compound & symmetry & method & result \\
\hline
rhombohedral Tl$_{2}$SrMgCl$_{6}$ & R-3, no. 148 & HSE & calculated lowest direct bandgap 5.27 eV; calculated electronic band gap E$_{g}$ with SOC included 4.96 eV; calculated SOC-corrected minimum direct gap 4.96 eV \\
triclinic C$_{10}$H$_{18}$O$_{3}$ & P-1, no. 2 & r2SCAN+rVV10 & calculated lowest direct bandgap 5.47 eV \\